Calculated properties

C-type scandia, Al–vacancy pair moving on the Sc sublattice, path: the lowest for long-range travel, charge -3; PBEsol (remark: a rival form or path lies close; the pair may not be bound; not checked against measurements); ΔV_m (> 0 if the migration barrier rises under compression) 0.5 Å3; strain derivative of the migration barrier for biaxial strain in the (001) plane (tensile positive), minimum over orientations -116 meV/%; maximum ∂E_m/∂ε_biax over orientations, (001) plane, tensile strain positive 114 meV/%; min. dE_m/dε over orientations (uniaxial stress ∥ [110], tensile ε > 0) -90 meV/%; (∂E_m/∂ε)_max over orientations, uniaxial stress along [110], tension positive 76 meV/%
rhombohedral LAO in R-3c, Ag_i diffusion, path: the lowest for long-range travel, charge +2; HSE06 (remark: rough, as the host's stress is far from linear; depends on the cell's size; not checked against measurements); ΔV_m (> 0 if the migration barrier rises under compression) 4.7 Å3
quartz-type germania, Cl–vacancy pair moving on the O sublattice, path: the lowest for long-range travel along one line, charge +3; r²SCAN (remark: the pair may not be bound; a rival form or path lies close; depends on the cell's size; not checked against measurements); ΔV_m (> 0 if the migration barrier rises under compression) -16.9 Å3; dE_m/dε for in-plane biaxial strain, (001) plane (ε > 0 in tension) 13 meV/%; min. dE_m/dε over orientations (uniaxial stress ∥ [100], tensile ε > 0) -91 meV/%; (∂E_m/∂ε)_max over orientations, uniaxial stress along [100], tension positive 81 meV/%
aluminum arsenide (AlAs), Zn–vacancy pair moving on the Al sublattice, path: the lowest for long-range travel, charge -4; HSE06 (remark: the pair may not be bound; a rival form or path lies close; not checked against measurements); ΔV_m (> 0 if the migration barrier rises under compression) -0.9 Å3; strain derivative of the migration barrier for biaxial strain in the (001) plane (tensile positive), minimum over orientations -38 meV/%; maximum ∂E_m/∂ε_biax over orientations, (001) plane, tensile strain positive 88 meV/%; min. dE_m/dε over orientations (uniaxial stress ∥ [110], tensile ε > 0) -23 meV/%; (∂E_m/∂ε)_max over orientations, uniaxial stress along [110], tension positive 53 meV/%